Simulation summary

## Cl6Cs2FrI3 (C2/m, no. 12)
PET-MAD-S 1.6 (machine-learned potential) results
highest phonon frequency at q = 0 for the cell used in the calculation: 260.4 1/cm
excess enthalpy over a mechanical mixture of R-3m FrICl2 and R-3m CsICl2: -2.471 meV per atom

## ordered Sc0.25Ga0.5Al0.25N (P-42m, no. 111), under biaxial strain of -2.4% in the (100) plane, other dimensions fixed
mTASK results
computed lowest direct band-gap energy E_dir: 4.342 eV